First-principles data

formula & symmetry & case & functional & result & experimental value \\
\hline
tetragonal Cl5 In1 K4 & I4/m, No. 87 & - & HSE06 & calculated energy gap 3.99 eV & - \\
charge-neutral OV centre in cubic (3C) SiC subjected to (+0.8, −1.2, 0)% strain & - & - & r2SCAN with broken-symmetry determinants & singlet–triplet splitting E(singlet) − E(triplet) 0.20 eV & - \\
rhombohedral Cu3 Lu1 S3 & R3̄, No. 148 & - & r2SCAN & ΔHf -0.98 eV per atom & - \\
monoclinic cadmium pyrophosphate & C2/m, No. 12 & - & r2SCAN+D4 & calculated minimum direct band gap 4.38 eV & - \\
TlScF6 & R-3 & - & HSE06 & calculated minimum direct band gap 6.00 eV & - \\
orthorhombic Ba1 Ge1 H1 & Cmcm, No. 63 & - & r2SCAN+rVV10 & atomic volume 23.9 Å³ per atom & - \\
trigonal Cs2 Pd2 Pt1 & P3̄m1, No. 164 & - & r2SCAN & ΔHf -0.13 eV per atom & - \\
orthorhombic aluminum antimonate & P2₁2₁2, No. 18 & - & r2SCAN+rVV10 & atomic volume 10.0 Å³ per atom & - \\
orthorhombic H1 Pd1 Sr1 & Cmcm, No. 63 & (150)-oriented surface & r2SCAN & work function 2.67 eV & - \\
AgSc4InS8 & F-43m & - & PBEsol & atomic volume 21.4 Å³ per atom & - \\
monoclinic F1 O2 Se1 Tl1 & P2₁/m, No. 11 & - & HSE06 & calculated energy gap 3.67 eV & - \\
hexagonal B4 Ti1 W1 & P6/mmm, No. 191 & - & r2SCAN & ΔHf -0.62 eV per atom & - \\
rhombohedral Al3 Ga1 O6 & R3, No. 146 & ion: Cu, by: interstitial, directions: 1 & r2SCAN (on a learned potential's structures, which DFT didn't relax again where its forces were small, with any size correction from that potential's own relaxations) & Em(Cu_i) 1.19 eV & - \\
orthorhombic Br3 Cu1 Pb1 & Cmcm, No. 63 & - & r2SCAN+rVV10 & density ρ 6.26 g cm⁻³; energy relative to the most stable decomposition products 46 meV per atom; E_coh 3.06 eV per atom & - \\
orthorhombic B2 Ca1 Rh2 & Fddd, No. 70 & (011)-oriented surface & r2SCAN+rVV10 & work function 3.13 eV & - \\
triclinic Al2 F3 H3 & P1, No. 1 & - & HSE06 & calculated energy gap 6.07 eV & - \\
Na2LiAlH6 & Fm-3m & - & r2SCAN & density ρ 1.47 g cm⁻³; energy relative to the most stable decomposition products -10 meV per atom; E_coh 2.44 eV per atom & density 1.405 g/cm³ \\
Pd deposited on Rh(100) at 400 K and 0.02 ML/s & - & - & PBE & adatom diffusion barrier on a flat terrace 0.725 eV & - \\
hexagonal Bi1 Cu1 Se1 Te1 & P6₃mc, No. 186 & (213̄0)-oriented surface & r2SCAN+rVV10 & surface energy per unit area 0.44 J/m^2 & - \\
tetragonal Ba1 Ir1 Li1 & P4/nmm, No. 129 & - & r2SCAN+rVV10 & net magnetization 0.00 μB per atom & - \\
orthorhombic B2 N7 P2 Pa1 & Pmn2₁, No. 31 & (110)-oriented surface & r2SCAN & ionization energy 5.48 eV & - \\
antimony in silicon (001) under hydrogen at Δμ = −0.47 eV & - & - & VASP (PBE) & excess surface free energy per unit area 0.742 J/m^2; clearing chemical potential -0.947 eV; average of the surface stress 0.485 N/m; phase-boundary distance 0.35 eV; energy change upon segregation ΔE_seg -1.50 eV & - \\
YOBr & P4/nmm & - & r2SCAN+rVV10 & atomic volume 20.1 Å³ per atom & - \\
recoiling cadmium atom in −2%-strained GaN & - & - & VASP (LDA) & minimum electron kinetic energy for displacement (E_min) 747 keV; Frenkel-pair formation energy EFP 10.9 eV; activation energy for return 0.489 eV; defect-pair relaxation volume V_rel 13.3 Å3 & - \\
LaInS3 & Pnma & - & r2SCAN & density ρ 5.23 g cm⁻³; energy relative to the most stable decomposition products 20 meV per atom; E_coh 4.67 eV per atom & LaInS3 (orthorhombic, Pbam): density 4.58 g/cm³ (X-ray density) \\
C-doped h-BN under an applied strain of (−0.5, +2)% with dopants on B sites (0,0), (0,1), (1,0), (1,1) and N sites (0,-1), (0,0), (1,-1), (1,0) & - & - & r2SCAN ΔSCF energy and orbital transition dipole, with a fixed refractive index & excited-state radiative lifetime 3.31 ns & - \\
monoclinic F1 O4 Sc1 W1 & C2/c, No. 15 & - & r2SCAN & ΔHf -3.07 eV per atom & - \\
GaAsO4 & Cmmm & (100) surface & G0W0@r2SCAN, with the vacuum from r2SCAN & G0W0 ionization potential 9.44 eV; EA (G0W0) 6.02 eV & - \\
rhombohedral Ca4 F2 S3 & R3̄m, No. 166 & - & r2SCAN & density ρ 2.74 g cm⁻³; energy relative to the most stable decomposition products 22 meV per atom; E_coh 5.14 eV per atom & - \\
Ti3Rh9Pt6H2 & C2 & - & r2SCAN & atomic volume 13.3 Å³ per atom & - \\
4H-SiC, doped with 10^18.82 cm⁻³ Al, grown at 1600 °C with anion share 1 & - & - & VASP (PBEsol) & log10 p (cm^-3) 18.09; acceptor binding energy 0.160 eV; log10 of the compensating charge density in e/cm³ 12.74; supersaturation of the dopant -0.867 eV & - \\
cubic Co2 Ge1 Hf1 & Fm3̄m, No. 225 & - & r2SCAN & maximum atomic magnetic moment μ_max 1.19 μB; μ_0M_s 0.43 T; abs((N_↑ − N_↓)/(N_↑ + N_↓)) at EF 100 %; energy of the lowest non-ferromagnetic order relative to the ferromagnetic state 142 meV per magnetic atom & - \\